r²SCAN gives orthorhombic Sc4ZrN5 (010) [Immm] (d_slab = 6.7 Å) (remark: doubtful) a work function φ of 2.21 eV.
r²SCAN gives rock-salt plutonium monotelluride (110) (d_slab = 8.7 Å) a work function φ of 3.11 eV.
HSE03 gives tetragonal TiRhCu (110) [I4mm] (d_slab = 8.9 Å) a work function φ of 4.39 eV.
GGA-PBEsol gives a (100)-cut slab of PdCu8 (~12 Å thick ({110} of the parent cubic lattice), outermost Cu replaced by Ag) a work function φ of 4.35 eV.